Computed values

- hexagonal Ge1 N1 Zr2 in P6₃/mmc, cobalt at an interstitial site: DFT (r2SCAN) binding energy of one added Co atom -0.41 eV, volume that one added Co atom takes up 8.2 Å³, change of the cell's net moment with one Co atom added 0.00 μB
- tetragonal cerium(IV) silicate in I4₁/amd: HSE06 (on a learned potential's structures, which DFT didn't relax again where its forces were small, with any size correction from that potential's own relaxations, and in HSE06's lattice) migration barrier for interstitial H along the easiest path, by HSE06 0.373 eV